DFT results

The recoil ejection of Br from the surface of initially clean asymmetric-dimer Ge(100)-p(2×2) with Br added to a coverage of 1.6 × 10¹⁴ atoms/cm² (kick along the outward normal to the Br atom, which has 1 Br-Ge bond to the surface and is outermost, 1.28 nm² cell at 0 K) was studied in r2SCAN (remark: Bader's method divides the host's own bonds unreliably), where its mean Bader charge of the Ge bonded to it (before the kick) equals 0.35 e.